Compound  Symmetry  System  Theory  Result
Al  Fm-3m  H atoms randomly occupying interstitial sites, 12.0 per 100 lattice sites  PBEsol  typical distance from H to the nearest H 3.08 Å; typical distance from H to the nearest Al 1.86 Å; typical distance from Al to the nearest Al 2.78 Å
CoSi  P2₁3  H atoms randomly occupying interstitial sites, 6.2 per 100 lattice sites  PBEsol  typical distance from H to the nearest H 2.88 Å; typical distance from H to the nearest Co 1.65 Å; typical distance from H to the nearest Si 2.07 Å; typical distance from Co to the nearest Co 2.70 Å; typical distance from Co to the nearest Si 2.31 Å; typical distance from Si to the nearest Si 2.66 Å